Calculated properties

DFT-PBEsol run on Pb6S5Se in C2/m, +0.8% uniaxial strain along [100] finished: total energy per atom referenced to zero strain = 0.312 meV per atom, σ (uniaxial, tension positive) = 0.504 GPa
DFT-PBEsol run on SrPd3Cu2 intermetallic in P6/mmm (remark: without LO-TO splitting) finished: highest phonon wavenumber at q = 0 (without LO–TO splitting) = 262 1/cm
PET-OMat-S (machine-learned potential) run on NbMo5W3 in Imm2 finished: K0 = 255 GPa
RPA@r2SCAN run on tungsten niobium aluminum nitride (W3NbAl2N2) in P3m1 finished: ΔEf = -0.19 eV atom⁻¹